First-principles data

formula & space group & system & method & result \\
\hline
Ti0.5Sn0.5S2 & No. 227 & random solid solution & r2SCAN meta-GGA & average nearest-neighbor distance d(Ti–S) 2.46 Å; average nearest-neighbor distance d(Sn–S) 2.56 Å \\
FePdMnAl & No. 107 & random solid solution & r2SCAN meta-GGA & ⟨dNN(Fe–Fe)⟩ 2.98 Å; average nearest-neighbor distance d(Fe–Pd) 3.04 Å; average nearest-neighbor distance d(Fe–Mn) 2.58 Å; average nearest-neighbor distance d(Fe–Al) 2.60 Å; ⟨dNN(Pd–Pd)⟩ 3.01 Å; average nearest-neighbor distance d(Pd–Mn) 2.64 Å \\
Zr2Se0.5S0.5 & No. 58 & random solid solution & r2SCAN meta-GGA & average nearest-neighbor distance d(Zr–Se) 2.77 Å; average nearest-neighbor distance d(Zr–S) 2.72 Å \\
Ca0.375Sr0.625SiO3 & No. 2 & random solid solution & r2SCAN meta-GGA & average nearest-neighbor distance d(Ca–O) 2.48 Å; average nearest-neighbor distance d(Sr–O) 2.58 Å \\
Cu2Ge0.467Sn0.533Te3 & Imm2 & random alloy & r2SCAN+rVV10 & average nearest-neighbor distance d(Ge–Te) 2.66 Å; average nearest-neighbor distance d(Sn–Te) 2.81 Å \\
Bi1.8As0.2Te3 & R-3m & random alloy & r2SCAN+rVV10 & average nearest-neighbor distance d(Bi–Te) 3.15 Å; average nearest-neighbor distance d(As–Te) 3.00 Å \\
InGaSe (75% In) & No. 160 & random solid solution & r2SCAN+rVV10 & ⟨dNN(In–In)⟩ 2.77 Å; average nearest-neighbor distance d(In–Ga) 2.63 Å; average nearest-neighbor distance d(In–Se) 2.64 Å; ⟨dNN(Ga–Ga)⟩ 2.48 Å; average nearest-neighbor distance d(Ga–Se) 2.47 Å \\
GdV0.125Ti0.875O3 & Pnma & random alloy & r2SCAN+U & average nearest-neighbor distance d(V–O) 2.07 Å; average nearest-neighbor distance d(Ti–O) 2.04 Å \\